According to LAK on r²SCAN geometries, a Zn atom (bonded to 4 O; 3.82 Å from the defect) at an O vacancy (charge 0; the missing O was bonded to 4 Zn; nearest metals Zn at 1.6 Å, Zn at 1.8 Å, Zn at 1.8 Å, Zn at 2.2 Å and Zn at 2.7 Å) in amorphous indium-zinc oxide (1:5 In:Zn) (remark: such values missed their lab check; a learned potential made the glass; it may ionize in a larger cell; the sign means little, as η is near 1) has an electric quadrupole interaction constant C_Q(⁶⁷Zn) of -23.1 MHz. According to LAK on r²SCAN geometries, a Zn atom (bonded to 5 O at 1.94 to 2.31 Å) in amorphous Ga-Zn oxide (Ga:Zn = 1:2) (defect-free, quenched sample 3) (remark: such values missed their lab check; a learned potential made the glass; the sign means little, as η is near 1) has an electric quadrupole interaction constant C_Q(⁶⁷Zn) of -21.1 MHz.